Simulation summary

When Li2MgSiSe4 [I-42m] is calculated with r²SCAN+rVV10, the formation enthalpy is -1.1 eV/atom.
When triclinic LaBi7Ti6O24 [P1] is calculated with r²SCAN with independent particles and HSE06's gap, at long wavelengths, the zero-frequency birefringence at the independent-particle level is 0.047 and the index of refraction n(λ → ∞) at the independent-particle level is 2.32.
We ran Boltzmann equation in the hybrid HSE06 on La2ZrO5 [Pnma] and found that its κC/(κP + κC) at 300 K (phonon BTE, HSE06) is 16.89 %, its lattice thermal conductivity anisotropy ratio κ_max/κ_min at 300 K (BTE, HSE06) is 1.32, its lattice contribution to the thermal conductivity at 300 K, minimized over direction (Boltzmann equation, HSE06 hybrid functional) is 3.09 W m⁻¹ K⁻¹, its average phonon linewidth as a percentage of frequency at 300 K from a BTE calculation at the HSE06 level is 3.01 % and its average lattice thermal conductivity at 300 K (HSE06) is 3.46 W m⁻¹ K⁻¹.
We ran r²SCAN+rVV10 on monoclinic Zn2Sn2Sb3P [C2] and found that its formation enthalpy is -0.1 eV/atom.
We ran r²SCAN+rVV10 on InAl3Sb4 [P-43m] and found that its density is 4.66 g/cm^3, its decomposition energy (negative if stable) is 6 meV atom⁻¹ and its atomization energy per atom is 3.36 eV/atom.
When Tm6CoTe2 [P-62m] is calculated with Meep, on r²SCAN, the 365 nm extinction ratio as a wire-grid polarizer is 23.8 dB and the wire-grid transmission for the passed polarisation at 365 nm is 65 %.
We ran DFT-r2SCAN on orthorhombic Zn2SnSiN4 [Pmn21] and found that its κ_lat along the a axis at 300 K from the phonon Boltzmann equation in r2SCAN is 40.30 W m⁻¹ K⁻¹, its lattice thermal cond. κ_latt ∥ b (T = 300 K, r2SCAN, Boltzmann eq.) is 32.26 W m⁻¹ K⁻¹, its c-axis lattice thermal conductivity at 300 K from the Boltzmann transport equation with r2SCAN is 41.16 W m⁻¹ K⁻¹, its mean free path above which phonons carry half of the heat at 300 K (Boltzmann transport, r²SCAN) is 380.5 nm, its isotopically pure average lattice thermal conductivity at 300 K (r2SCAN, BTE) is 41.04 W m⁻¹ K⁻¹ and its Γ_4ph/Γ_total of heat-carrying phonons at 300 K (r2SCAN, BTE) is 3.8 %.
When Zr2GeAsTe2 [P-4m2] is calculated with r²SCAN+rVV10, the average volume per atom is 24 Å3/atom.
We ran DFT-r2SCAN on tetragonal Ca4Hg3Bi [I4/mmm] and found that its magnetization M is 0.0 μB per atom.
We ran DFT-HSE06 on Cs2Zn3F8 [C2/m] and found that its computed band gap is 6.5 eV.
When monoclinic CsAg(SeO4)2 [C2/m] is calculated with DFT-r2SCAN, the G is 14 GPa and the Young's modulus is 35 GPa.
We ran DFT-r2SCAN on defect chalcopyrite mercury thiogallate [I-4] and found that its high-frequency relative permittivity used in polaron modelling is 6.06, its total (electronic + ionic) dielectric constant used for polaron modeling is 11.2 and its mean longitudinal optical phonon energy ħω_LO is 27 meV.